Calculated properties

| Compound | Space group | Method | E_form [eV per atom] |
|---|---|---|---|
| C17H18N2O | P-1 | r2SCAN+rVV10 | -0.06 |
| tetragonal Ga4Ir3RhY2 | P-4m2 | r²SCAN | -0.83 |